Relaxed structures from a DFT study of a Si dangling bond (backed by two Si and one O) near the interface of Al2O3 on Si(001)

They can include metastable forms and reference structures, such as a clean host or a free molecule. Learned potentials proposed many of the starting structures, and made any amorphous part.

A reaction's end (Al54H7NO93Si104), relaxed in r2SCAN:
259
Lattice="10.8885 0 0 0 10.8885 0 0.0498 0.3116 31.9149" pbc="T T T"
O 1.475 4.262 -0.003
O 4.058 7.1 0.089
Si 8.374 2.575 0.548
Si 0.25 5.297 0.507
Si 5.123 5.923 0.52
Si 6.016 10.432 0.49
Si 7.755 8.771 0.625
Si 10.704 0.429 0.682
Si 2.581 3.202 0.666
Si 3.059 8.258 0.69
Si 6.879 1.337 1.84
Si 1.4 6.967 1.784
Si 6.828 6.976 1.819
Si 1.453 1.557 1.929
Si 9.586 4.163 1.86
Si 9.507 9.695 1.883
Si 4.121 4.346 1.967
Si 4.325 9.68 1.986
Si 5.537 2.85 3.14
Si 8.233 5.598 3.143
Si 2.865 0.169 3.214
Si 0.062 8.32 3.16
Si 8.228 0.144 3.343
Si 0.035 2.861 3.304
Si 2.729 5.671 3.293
Si 5.567 8.274 3.354
Si 6.886 4.228 4.528
Si 9.588 6.964 4.545
Si 1.446 9.685 4.534
Si 4.182 1.547 4.582
Si 1.409 4.257 4.623
Si 9.596 1.509 4.669
Si 4.134 6.966 4.657
Si 6.904 9.648 4.692
Si 0.107 0.138 5.95
Si 2.803 2.89 5.945
Si 5.526 5.574 5.934
Si 5.521 0.171 5.972
Si 8.228 2.905 5.963
Si 0.054 5.625 5.955
Si 8.281 8.296 5.993
Si 2.783 8.352 5.964
Si 1.453 1.515 7.313
Si 6.885 1.532 7.335
Si 4.168 4.237 7.305
Si 9.598 4.26 7.324
Si 6.888 6.938 7.317
Si 1.436 6.977 7.321
Si 4.15 9.698 7.328
Si 9.644 9.679 7.323
Si 2.8 0.164 8.691
Si 8.277 0.162 8.669
Si 0.081 2.882 8.666
Si 5.516 2.898 8.68
Si 2.82 5.606 8.661
Si 8.252 5.609 8.695
Si 0.099 8.339 8.691
Si 5.531 8.325 8.666
Si 4.167 1.527 10.029
Si 1.454 4.245 10.018
Si 6.888 4.249 10.041
Si 4.188 6.952 10.039
Si 9.617 6.996 10.037
Si 6.913 9.687 10.025
Si 9.619 1.525 10.058
Si 1.443 9.694 10.065
Si 0.077 0.158 11.442
Si 5.577 0.201 11.36
Si 2.796 2.866 11.383
Si 8.228 2.887 11.402
Si 0.102 5.633 11.358
Si 5.582 5.626 11.425
Si 2.826 8.317 11.38
Si 8.263 8.339 11.421
Si 4.219 4.194 12.695
Si 9.585 4.309 12.685
Si 1.457 6.968 12.745
Si 4.238 9.695 12.657
Si 1.447 1.525 12.789
Si 6.9 1.524 12.813
Si 6.955 6.981 12.835
Si 9.574 9.707 12.826
Si 10.86 2.931 14.024
Si 2.872 5.551 13.993
Si 2.887 10.979 14.035
Si 0.074 8.315 14.12
Si 5.593 8.44 14.092
Si 8.218 0.193 14.249
Si 5.524 2.88 14.17
Si 8.334 5.6 14.213
Si 1.449 4.192 15.284
Si 4.225 6.988 15.271
Si 1.473 9.703 15.383
Si 4.138 1.448 15.5
Si 9.581 1.645 15.541
Si 6.913 4.223 15.563
Si 9.691 6.995 15.623
Si 6.836 9.743 15.68
Si 0.628 0.717 16.41
H 4.128 4.345 16.482
Si 2.403 2.509 16.645
Si 2.716 8.147 16.602
Si 0.561 5.807 16.698
Si 5.879 6.039 16.657
Si 8.144 8.235 16.953
Si 5.614 0.448 17.075
Si 8.031 2.713 17.061
O 1.652 6.98 17.131
O 7.037 7.048 17.22
N 3.73 3.866 17.283
O 6.978 1.408 17.523
H 0.213 0.358 17.809
H 4.502 3.504 17.843
O 3.605 8.72 17.811
H 3.287 4.554 17.899
H 5.218 5.627 17.895
O 0.439 5.044 18.151
O 2.066 2.345 18.285
O 8.66 8.852 18.341
O 8.386 3.312 18.501
O 5.169 0.414 18.721
Al 1.529 0.832 19.258
Al 0.924 3.61 19.27
O 1.473 10.001 19.295
Al 6.989 0.874 19.416
Al 3.698 8.243 19.463
O 8.746 0.606 19.647
O 5.402 7.575 19.625
O 2.375 4.65 19.678
Al 1.077 6.053 19.73
O 0.282 2.023 19.762
O 5.22 4.706 19.824
O 7.851 5.551 19.87
Al 8.647 9.622 19.923
O 2.207 7.449 20.003
Al 6.179 6.083 20.07
O 10.638 7.228 20.083
Al 7.718 3.724 20.166
O 6.572 2.322 20.291
O 6.893 10.114 20.252
Al 4.366 0.212 20.408
Al 0.822 8.774 20.366
O 2.813 1.038 20.52
O 0.063 4.727 20.496
Al 9.796 1.535 20.701
Al 3.781 4.425 20.674
Al 9.106 6.545 20.705
O 4.255 9.398 20.684
O 10.147 9.637 20.834
Al 6 8.708 20.936
O 8.07 8.06 21.064
O 9.078 3.084 21.237
O 4.063 3.003 21.672
O 6.092 6.556 21.813
O 5.252 0.711 21.869
Al 2.641 1.962 22.026
O 10.56 0.894 22.128
Al 5.818 2.487 22.056
O 6.905 4.025 22.064
O 3.37 5.514 22.071
O 1.35 9.201 22.137
O 1.429 3.263 22.233
Al 10.471 4.35 22.154
O 9.055 5.63 22.254
Al 10.6 9.993 22.55
O 6.192 9.117 22.709
Al 4.651 6.453 22.794
O 7.355 1.644 22.908
Al 8.173 8.405 22.863
Al 6.652 10.914 22.892
Al 8.304 3.099 23.012
Al 2.132 4.671 23.023
Al 7.209 5.542 23.1
O 0.68 5.619 23.055
O 9.964 8.284 23.198
O 3.968 7.945 23.286
O 8.322 10.177 23.252
O 2.061 1.013 23.377
Al 2.413 8.748 23.417
O 10.053 3.125 23.53
Al 0.286 1.686 23.672
O 5.284 2.707 23.972
O 5.458 5.54 24.028
Al 10.874 6.982 23.968
O 7.622 7.128 23.957
O 7.919 4.323 24.333
Al 4.967 9.178 24.262
O 10.685 10.79 24.306
O 2.943 4.048 24.428
O 5.74 10.814 24.492
O 1.449 7.835 24.597
O 3.208 9.825 24.627
Al 4.71 4.165 24.714
Al 9.06 10.442 24.856
Al 2.169 0.434 25.11
Al 5.076 1.404 25.095
O 0.993 1.992 25.424
O 10.227 6.139 25.372
Al 8.845 5.043 25.605
Al 7.356 7.65 25.642
O 5.676 8.285 25.649
O 3.446 1.567 25.723
O 8.508 9.012 25.726
Al 2.279 3.136 25.895
O 8.521 0.587 26.194
Al 1.949 8.384 26.243
O 1.452 10.173 26.435
O 4.449 4.309 26.492
O 1.825 4.906 26.531
O 7.693 6.082 26.452
O 5.86 1.997 26.577
O 9.846 4.206 26.825
O 3.436 7.417 26.77
Al 0.256 5.707 26.926
Al 3.363 5.678 27.08
Al 7.333 1.349 27.197
O 0.758 7.482 27.21
Al 5.16 8.094 27.427
Al 8.197 9.721 27.389
Al 4.697 2.837 27.684
O 7.208 8.267 27.71
Al 0.394 10.847 27.719
O 2.698 2.884 27.766
Al 9.655 2.955 28.005
O 9.922 9.702 27.954
O 7.943 2.627 28.191
Al 7.585 6.566 28.179
O 7.028 10.864 28.231
O 10.589 1.492 28.345
O 5.615 6.51 28.251
O 4.651 9.407 28.39
O 9.403 6.869 28.548
Al 10.609 8.112 28.508
O 0.498 5.197 28.69
O 4.401 1.329 28.778
Al 1.883 4.172 28.942
O 3.288 5.26 28.866
O 1.773 10.916 28.92
Al 2.674 1.518 28.963
O 5.573 3.75 28.962
Al 5.427 10.732 29.129
O 7.934 5.199 29.295
Al 4.979 5.377 29.421
Al 7.256 3.614 29.539
Al 9.787 5.386 29.625
O 9.89 3.493 29.691
O 1.621 2.655 29.928
O 0.548 8.554 29.902
Al 10.821 2.041 30.187
Al 1.39 9.919 30.369
O 5.702 10.919 30.84
O 0.38 0.398 31.031
O 5.535 5.545 31.026
O 7.53 3.147 31.16
O 10.286 6.006 31.162
H 8.229 8.716 31.153
H 3.457 2.907 31.498
O 2.641 9.614 31.469
O 9.787 1.971 31.881

A reaction's end (Al54H7NO93Si104), relaxed in r2SCAN:
259
Lattice="10.8885 0 0 0 10.8885 0 0.0498 0.3116 31.9149" pbc="T T T"
O 1.46 4.253 0.016
O 4.042 7.096 0.1
Si 8.373 2.576 0.55
Si 0.243 5.298 0.517
Si 5.111 5.923 0.53
Si 6.009 10.432 0.491
Si 7.741 8.767 0.631
Si 10.698 0.432 0.683
Si 2.569 3.196 0.682
Si 3.049 8.258 0.705
Si 6.867 1.34 1.839
Si 1.385 6.968 1.795
Si 6.811 6.978 1.831
Si 1.437 1.555 1.943
Si 9.572 4.168 1.865
Si 9.493 9.696 1.883
Si 4.106 4.346 1.977
Si 4.315 9.685 1.991
Si 5.518 2.846 3.145
Si 2.847 0.165 3.223
Si 8.213 5.596 3.151
Si 0.039 8.318 3.166
Si 8.208 0.142 3.344
Si 0.014 2.861 3.31
Si 2.709 5.669 3.301
Si 5.548 8.277 3.362
Si 6.861 4.227 4.532
Si 1.421 9.684 4.538
Si 4.158 1.547 4.591
Si 1.385 4.257 4.632
Si 9.562 6.964 4.554
Si 9.57 1.511 4.67
Si 4.108 6.971 4.659
Si 6.882 9.65 4.7
Si 5.495 5.575 5.931
Si 0.076 0.138 5.95
Si 5.493 0.169 5.98
Si 2.773 2.889 5.955
Si 8.199 2.902 5.967
Si 0.025 5.623 5.964
Si 8.249 8.293 6.003
Si 2.754 8.351 5.968
Si 1.414 1.513 7.318
Si 6.854 1.534 7.341
Si 4.136 4.246 7.306
Si 9.562 4.257 7.33
Si 6.846 6.934 7.322
Si 1.404 6.98 7.326
Si 4.115 9.697 7.334
Si 9.612 9.682 7.326
Si 2.758 0.159 8.695
Si 8.242 0.16 8.675
Si 0.037 2.874 8.676
Si 5.482 2.907 8.676
Si 2.784 5.608 8.667
Si 8.207 5.602 8.698
Si 0.062 8.342 8.693
Si 5.486 8.318 8.675
Si 4.122 1.541 10.01
Si 1.409 4.247 10.015
Si 9.568 6.999 10.025
Si 6.872 9.683 10.021
Si 9.575 1.519 10.078
Si 6.85 4.242 10.055
Si 4.139 6.954 10.059
Si 1.398 9.693 10.077
Si 5.528 0.214 11.327
Si 0.04 5.63 11.342
Si 2.75 2.869 11.375
Si 8.176 2.869 11.43
Si 5.54 5.623 11.433
Si 2.761 8.313 11.406
Si 8.222 8.336 11.417
Si 0.035 0.153 11.465
Si 4.182 9.737 12.627
Si 4.167 4.189 12.691
Si 9.541 4.31 12.688
Si 1.405 1.54 12.798
Si 6.826 1.496 12.828
Si 1.365 6.949 12.756
Si 6.918 6.982 12.834
Si 9.525 9.694 12.843
Si 10.838 2.963 14.043
Si 2.814 5.551 13.973
Si 5.553 8.49 14.027
Si 2.861 11.016 14.05
Si 5.455 2.87 14.174
Si 8.284 5.581 14.22
Si 10.87 8.283 14.166
Si 8.153 0.16 14.266
Si 4.151 7.064 15.136
Si 1.449 4.21 15.337
Si 1.435 9.693 15.349
Si 9.49 1.677 15.513
Si 6.841 4.208 15.532
Si 4.102 1.477 15.573
Si 9.591 6.947 15.7
Si 6.774 9.683 15.702
Si 0.454 0.618 16.395
Si 2.142 2.301 16.544
Si 5.614 5.928 16.511
Si 2.697 8.171 16.579
Si 0.539 5.817 16.744
Si 7.92 8.068 17.036
Si 5.602 0.407 17.097
Si 7.947 2.728 17.056
O 1.625 7.014 17.111
O 6.769 6.884 17.266
N 4.394 5.207 17.448
O 6.957 1.381 17.524
H 3.527 5.684 17.643
H 0.156 0.329 17.829
O 3.612 8.712 17.787
O 2.127 2.372 18.212
H 4.639 4.605 18.217
O 0.484 5.062 18.203
H 4.311 2.678 18.359
O 8.451 8.719 18.415
O 8.293 3.333 18.493
O 5.238 0.274 18.747
H 4.954 2.757 18.721
Al 1.597 0.846 19.269
Al 1.031 3.617 19.257
O 1.503 10.019 19.28
Al 7.022 0.848 19.428
Al 3.748 8.25 19.446
O 8.781 0.575 19.6
O 5.452 7.611 19.621
O 0.333 2.035 19.706
O 2.476 4.631 19.684
Al 1.153 6.034 19.777
O 5.402 4.704 19.911
O 7.927 5.584 19.881
O 2.259 7.453 19.987
Al 8.641 9.593 19.953
Al 6.274 6.152 20.064
O 10.699 7.203 20.111
Al 7.66 3.747 20.176
O 6.583 2.274 20.324
Al 0.867 8.773 20.358
O 6.926 10.15 20.397
Al 4.427 11.071 20.427
O 2.891 1.054 20.49
Al 9.826 1.556 20.642
O 0.202 4.678 20.553
Al 3.889 4.42 20.661
Al 9.145 6.585 20.727
O 4.271 9.376 20.718
O 10.177 9.615 20.809
Al 6.016 8.694 21.003
O 8.101 8.067 21.104
O 9.078 3.088 21.19
O 4.127 3.012 21.678
O 6.119 6.603 21.815
O 5.227 0.706 21.931
O 10.617 0.902 22.059
Al 2.774 1.904 22.051
Al 5.852 2.473 22.089
O 6.939 4.027 22.073
O 3.41 5.495 22.06
O 1.388 9.196 22.118
Al 10.46 4.382 22.161
O 9.093 5.647 22.26
O 1.498 3.134 22.355
Al 10.642 10.006 22.527
Al 4.673 6.455 22.791
O 6.22 9.107 22.765
O 7.374 1.637 22.914
Al 8.218 8.412 22.901
Al 6.678 10.9 22.902
Al 8.33 3.088 22.998
Al 2.175 4.629 23.012
Al 7.239 5.546 23.118
O 0.723 5.586 23.064
O 10.009 8.28 23.188
O 2.162 0.903 23.345
O 3.991 7.948 23.286
O 8.363 10.187 23.255
Al 2.437 8.753 23.418
O 10.072 3.131 23.48
Al 0.405 1.757 23.551
O 5.317 2.709 23.988
O 5.502 5.545 24.016
Al 10.912 6.97 23.96
O 7.67 7.122 23.977
O 7.956 4.318 24.333
Al 4.991 9.167 24.291
O 10.746 10.804 24.258
O 3.001 4.081 24.441
O 5.756 10.81 24.511
O 1.475 7.825 24.585
Al 4.763 4.177 24.728
O 3.217 9.763 24.711
Al 9.129 10.467 24.848
Al 2.169 0.43 25.101
Al 5.093 1.401 25.106
O 1.045 2.027 25.329
O 10.257 6.14 25.369
Al 8.875 5.045 25.607
O 3.462 1.558 25.719
Al 7.403 7.659 25.661
O 5.714 8.271 25.659
O 8.554 9.031 25.713
Al 2.317 3.141 25.877
O 8.566 0.599 26.193
Al 2 8.415 26.215
O 1.448 10.198 26.438
O 4.494 4.324 26.503
O 1.854 4.905 26.54
O 7.723 6.078 26.458
O 5.885 2.002 26.58
O 9.881 4.208 26.823
O 3.473 7.42 26.769
Al 0.288 5.724 26.924
Al 3.39 5.685 27.075
Al 7.366 1.357 27.188
O 0.803 7.501 27.195
Al 5.187 8.093 27.427
Al 8.233 9.734 27.377
Al 4.729 2.847 27.69
O 7.255 8.271 27.694
Al 0.414 10.848 27.739
O 2.727 2.883 27.753
Al 9.681 2.963 28.003
O 9.945 9.707 27.965
O 7.969 2.636 28.186
Al 7.618 6.572 28.182
O 7.058 10.872 28.223
O 10.619 1.502 28.342
O 5.656 6.525 28.27
O 4.684 9.413 28.383
O 9.442 6.868 28.533
Al 10.647 8.115 28.495
O 0.526 5.209 28.69
O 4.429 1.337 28.779
Al 1.911 4.177 28.913
O 3.318 5.264 28.86
O 1.798 10.922 28.931
Al 2.7 1.523 28.958
O 5.603 3.76 28.967
Al 5.456 10.74 29.122
O 7.963 5.209 29.303
Al 5.005 5.385 29.425
Al 7.286 3.623 29.537
Al 9.817 5.394 29.622
O 9.913 3.501 29.69
O 1.647 2.667 29.915
O 0.571 8.559 29.899
Al 10.848 2.055 30.188
Al 1.402 9.927 30.377
O 5.711 10.917 30.837
O 0.389 0.409 31.033
O 5.536 5.548 31.039
O 7.538 3.147 31.157
O 10.293 6.015 31.164
H 8.211 8.706 31.16
H 3.446 2.892 31.52
O 2.639 9.62 31.489
O 9.79 1.978 31.884

A reaction's end (Al54H7NO93Si104), relaxed in HSE06:
259
Lattice="10.8885 0 0 0 10.8885 0 0.0498 0.3116 31.9149" pbc="T T T"
O 1.442 4.243 0.07
O 4.037 7.097 0.122
Si 0.229 5.292 0.536
Si 5.109 5.926 0.533
Si 6.009 10.426 0.508
Si 8.373 2.581 0.557
Si 10.699 0.454 0.69
Si 2.558 3.193 0.71
Si 3.038 8.25 0.722
Si 7.745 8.773 0.662
Si 6.875 1.338 1.847
Si 1.384 6.959 1.813
Si 6.809 6.979 1.845
Si 9.564 4.167 1.887
Si 9.503 9.709 1.897
Si 1.434 1.557 1.973
Si 4.116 4.344 1.982
Si 4.312 9.679 2.002
Si 2.856 0.166 3.237
Si 5.532 2.849 3.151
Si 8.214 5.602 3.167
Si 0.051 8.326 3.176
Si 0.017 2.867 3.33
Si 2.723 5.668 3.311
Si 8.221 0.15 3.355
Si 5.553 8.278 3.373
Si 6.873 4.226 4.546
Si 4.176 1.549 4.595
Si 1.401 4.258 4.641
Si 9.576 6.969 4.559
Si 1.438 9.683 4.553
Si 9.582 1.512 4.69
Si 4.123 6.967 4.673
Si 6.898 9.652 4.703
Si 5.516 5.575 5.947
Si 0.099 0.141 5.962
Si 5.515 0.174 5.983
Si 2.796 2.891 5.957
Si 8.217 2.908 5.981
Si 0.046 5.63 5.966
Si 8.272 8.3 6.005
Si 2.774 8.352 5.979
Si 1.447 1.516 7.322
Si 6.877 1.534 7.348
Si 4.161 4.237 7.316
Si 9.591 4.263 7.334
Si 6.88 6.939 7.325
Si 1.427 6.978 7.334
Si 4.144 9.7 7.337
Si 9.638 9.681 7.333
Si 2.795 0.165 8.698
Si 8.272 0.165 8.676
Si 0.076 2.883 8.671
Si 5.509 2.9 8.689
Si 2.814 5.606 8.668
Si 8.245 5.613 8.702
Si 0.093 8.342 8.7
Si 5.525 8.326 8.671
Si 4.161 1.527 10.034
Si 1.449 4.245 10.022
Si 6.883 4.251 10.046
Si 4.183 6.953 10.042
Si 9.611 6.998 10.042
Si 6.91 9.687 10.026
Si 9.616 1.527 10.063
Si 1.439 9.696 10.071
Si 0.075 0.161 11.446
Si 5.576 0.201 11.357
Si 2.789 2.866 11.385
Si 8.227 2.89 11.402
Si 0.099 5.635 11.357
Si 5.577 5.629 11.426
Si 2.822 8.318 11.382
Si 8.259 8.342 11.422
Si 4.212 4.198 12.691
Si 9.586 4.311 12.683
Si 1.452 6.969 12.745
Si 4.24 9.695 12.651
Si 1.444 1.526 12.794
Si 6.899 1.525 12.807
Si 6.953 6.982 12.834
Si 9.572 9.708 12.825
Si 10.86 2.934 14.025
Si 2.866 5.552 13.991
Si 2.89 10.977 14.027
Si 0.069 8.313 14.118
Si 5.592 8.44 14.088
Si 8.219 0.196 14.241
Si 5.521 2.883 14.154
Si 8.337 5.603 14.206
Si 1.447 4.194 15.288
Si 4.223 6.987 15.267
Si 1.476 9.7 15.368
Si 4.144 1.449 15.482
Si 9.582 1.647 15.534
Si 6.912 4.224 15.539
Si 9.69 6.992 15.625
Si 6.844 9.742 15.667
Si 0.642 0.723 16.386
H 4.111 4.357 16.468
Si 2.411 2.505 16.627
Si 5.879 6.033 16.643
Si 2.71 8.142 16.595
Si 0.557 5.802 16.712
Si 8.141 8.234 16.95
Si 5.631 0.451 17.05
Si 8.026 2.722 17.041
O 1.644 6.981 17.115
O 7.031 7.049 17.197
N 3.74 3.855 17.268
O 6.988 1.409 17.499
H 0.236 0.347 17.784
H 4.529 3.485 17.795
O 3.589 8.712 17.808
H 3.305 4.52 17.912
H 5.232 5.607 17.885
O 0.445 5.048 18.174
O 2.068 2.336 18.263
O 8.645 8.847 18.344
O 8.353 3.329 18.481
O 5.189 0.414 18.69
Al 1.537 0.825 19.254
Al 0.966 3.597 19.263
O 1.455 9.999 19.306
Al 7.001 0.887 19.395
Al 3.686 8.246 19.46
O 8.752 0.612 19.636
O 5.39 7.575 19.634
O 0.295 2.022 19.745
O 2.415 4.64 19.656
Al 1.086 6.035 19.747
O 5.244 4.7 19.827
O 7.845 5.568 19.864
Al 8.641 9.639 19.917
O 2.199 7.445 20
Al 7.69 3.736 20.147
Al 6.176 6.092 20.078
O 10.633 7.196 20.098
O 6.889 10.135 20.243
O 6.566 2.32 20.281
Al 4.4 0.214 20.372
Al 0.811 8.762 20.369
O 2.848 1.04 20.483
O 0.159 4.675 20.541
Al 9.799 1.56 20.68
Al 3.803 4.418 20.671
Al 9.068 6.593 20.7
O 4.261 9.409 20.66
O 10.134 9.618 20.837
Al 5.999 8.724 20.928
O 8.04 8.081 21.064
O 9.058 3.103 21.203
O 4.08 3 21.666
O 6.079 6.547 21.818
O 5.239 0.715 21.862
Al 2.725 1.89 22.035
Al 5.826 2.483 22.048
O 10.566 0.899 22.096
O 6.9 4.027 22.061
Al 10.404 4.399 22.15
O 3.354 5.485 22.075
O 1.339 9.175 22.131
O 9.039 5.659 22.231
O 1.466 3.129 22.364
Al 10.609 10.002 22.546
O 6.189 9.121 22.702
Al 4.632 6.445 22.788
O 7.339 1.647 22.898
Al 8.164 8.42 22.871
Al 6.639 10.913 22.896
Al 8.289 3.101 22.996
Al 2.12 4.624 23.03
Al 7.19 5.55 23.103
O 0.67 5.586 23.057
O 9.955 8.278 23.193
O 2.118 0.894 23.334
O 3.961 7.952 23.261
O 8.313 10.188 23.262
Al 2.398 8.736 23.418
O 10.035 3.146 23.477
Al 0.375 1.772 23.553
O 5.276 2.708 23.977
O 5.453 5.545 24.022
Al 10.87 6.973 23.957
O 7.615 7.133 23.955
O 7.924 4.334 24.32
Al 4.952 9.163 24.269
O 10.716 10.784 24.276
O 2.953 4.097 24.463
O 5.695 10.809 24.472
O 1.443 7.808 24.584
Al 4.723 4.17 24.721
O 3.172 9.746 24.702
Al 9.095 10.445 24.848
Al 2.121 0.414 25.087
Al 5.056 1.4 25.092
O 1.015 2.023 25.323
O 10.242 6.127 25.367
Al 8.852 5.043 25.599
Al 7.367 7.66 25.644
O 5.682 8.285 25.645
O 3.424 1.54 25.688
O 8.528 9.013 25.712
Al 2.308 3.109 25.875
O 8.51 0.569 26.192
Al 1.973 8.408 26.211
O 7.708 6.087 26.445
O 1.428 10.191 26.448
O 4.481 4.314 26.497
O 5.849 1.978 26.577
O 1.837 4.867 26.613
O 9.848 4.203 26.819
O 3.448 7.414 26.762
Al 0.259 5.721 26.929
Al 3.395 5.681 27.077
Al 7.331 1.343 27.197
O 0.775 7.495 27.191
Al 5.174 8.097 27.425
Al 8.205 9.732 27.367
Al 4.72 2.842 27.699
O 2.744 2.853 27.732
O 7.219 8.269 27.681
Al 0.398 10.841 27.753
O 9.918 9.708 27.95
Al 9.653 2.961 28.004
O 7.943 2.626 28.183
Al 7.599 6.572 28.17
O 7.038 10.862 28.236
O 10.6 1.504 28.339
O 5.632 6.517 28.254
O 4.674 9.405 28.396
O 9.412 6.881 28.547
Al 10.62 8.121 28.487
O 0.488 5.216 28.69
O 4.422 1.335 28.803
Al 1.889 4.184 28.817
O 3.311 5.253 28.85
O 1.785 10.936 28.94
Al 2.694 1.531 28.966
O 5.597 3.758 28.971
Al 5.443 10.729 29.143
O 7.948 5.208 29.289
Al 4.994 5.382 29.423
Al 7.281 3.621 29.543
Al 9.797 5.399 29.629
O 9.884 3.498 29.685
O 1.632 2.7 29.873
O 0.545 8.597 29.875
Al 10.848 2.071 30.179
Al 1.392 9.94 30.385
O 5.71 10.9 30.856
O 0.4 0.438 31.044
O 5.522 5.566 31.033
O 7.538 3.165 31.169
O 10.287 5.998 31.176
H 8.222 8.712 31.196
H 3.4 2.876 31.533
O 2.607 9.602 31.508
O 9.793 1.994 31.892
